{"formula": "Pt3Se4Te2", "case": "Bi substituting for Pt (next to 3 Se and 3 Te) in a sheet, 1 in 9", "xc": "TM", "M_tot per cell [Bohr magnetons]": 1, "highest spin magnetic moment among all atomic sites [Bohr magnetons]": 0.094}
{"formula": "WZ InP", "case": "Te dopant on an In site, 1 in 24", "xc": "GGA-PBEsol", "remark": "doubtful: the moment doesn't fit the electron count, so bands are partly filled on this k-mesh", "M_tot per cell [Bohr magnetons]": 0.751, "highest spin magnetic moment among all atomic sites [Bohr magnetons]": 0.178}
{"formula": "layered perovskite Sr2TiO4", "case": "Lu dopant on a Sr site, 1 in 10", "xc": "r²SCAN", "remark": "doubtful", "M_tot per cell [Bohr magnetons]": 0.111, "highest spin magnetic moment among all atomic sites [Bohr magnetons]": 0.018}
{"formula": "Ba3InSe4Cl", "sg": "I4/mcm, tetragonal", "case": "neutral Ba vacancy (14-fold site), 36-atom cell", "xc": "r2SCAN+rVV10", "M_tot per cell [Bohr magnetons]": 1.928, "highest spin magnetic moment among all atomic sites [Bohr magnetons]": 0.119}
{"formula": "TiMo3Se4Te4", "sg": "P3m1, trigonal", "case": "neutral Mo vacancy (site 2 of 3), 36-atom cell", "xc": "GGA-PBEsol", "remark": "doubtful", "M_tot per cell [Bohr magnetons]": 0.000}
{"formula": "Ag5InF8", "sg": "I-4, tetragonal", "case": "neutral Ag vacancy (11-fold site), 28-atom cell", "xc": "GGA-PBEsol", "M_tot per cell [Bohr magnetons]": 1, "highest spin magnetic moment among all atomic sites [Bohr magnetons]": 0.376}
{"formula": "orthorhombic UB2C", "case": "neutral B antisite on the C site, 32-atom cell", "xc": "GGA-PBEsol", "remark": "doubtful", "M_tot per cell [Bohr magnetons]": 3.818, "highest spin magnetic moment among all atomic sites [Bohr magnetons]": 0.383}
{"formula": "chalcopyrite AgInS2", "sg": "I-42d", "case": "Ti substituting for In, 1 in 10", "xc": "MS2", "M_tot per cell [Bohr magnetons]": 1, "highest spin magnetic moment among all atomic sites [Bohr magnetons]": 0.874}
{"formula": "MnSb4Se7", "sg": "C2/m, monoclinic", "case": "neutral Sb vacancy (7-fold site), 36-atom cell", "xc": "r2SCANh", "remark": "not the ground state", "M_tot per cell [Bohr magnetons]": 12, "highest spin magnetic moment among all atomic sites [Bohr magnetons]": 4.436}
{"formula": "alpha-rhombohedral B", "case": "substitutional Be dopant (6-fold site), 1 in 48", "xc": "r²SCAN", "M_tot per cell [Bohr magnetons]": 1, "highest spin magnetic moment among all atomic sites [Bohr magnetons]": 0.252}
{"formula": "GaAl3PAs3", "sg": "Amm2, orthorhombic", "case": "neutral Ga antisite on the P site, 64-atom cell", "xc": "r²SCAN", "M_tot per cell [Bohr magnetons]": 2, "highest spin magnetic moment among all atomic sites [Bohr magnetons]": 0.284}
{"formula": "β-BiNbO4", "case": "Hf dopant on a Nb site (site 2 of 2), 1 in 4", "xc": "r2SCAN+D3(BJ)-ATM", "M_tot per cell [Bohr magnetons]": 1, "highest spin magnetic moment among all atomic sites [Bohr magnetons]": 0.180}